Computed values

Formula, Space group, System, Method, Remark, Result
3C-SiC, F-43m, "Ga on Si's site, charge -1, no free-carrier scattering, 1e20 defects/cm³", PBEsol (partly with r²SCAN force constants) + T-matrix and Boltzmann transport, the same calculation in r2SCAN missed its lab check on dopants that give free carriers; the defect's scattering is probably a little low; may not be converged in the phonon mesh, κ_lat at 300 K with the defect modeled as a pure force-constant perturbation 397 W/mK
C, "Fd-3m, No. 227", "substitutional vanadium dopant, 1E20 defects/cm3 of charge +1, V relaxes away from the ideal site, phonon scattering by carriers not included", r²SCAN + T-matrix and Boltzmann transport, this method missed its lab check on dopants that give free carriers, "lattice thermal conductivity (T = 300 K, boundary mean free path Λ_b = 20 nm) 58.9 W/mK; lattice thermal conductivity (T = 300 K, boundary mean free path Λ_b = 100 nm) 145 W/mK; lattice thermal conductivity (T = 300 K, boundary mean free path Λ_b = 1000 nm) 269 W/mK"
alpha-Al2O3, -, "nitrogen replacing oxygen, defects of charge -1 at 1×10²⁰ cm⁻³, no scattering by free electrons or holes, mean over crystal directions", PBEsol (partly with r²SCAN force constants) + T-matrix and Boltzmann transport, the same calculation in r2SCAN missed its lab check on dopants that give free carriers, phonon thermal conductivity at 300 K with the defect's mass mismatch but unchanged force constants 36.4 W/mK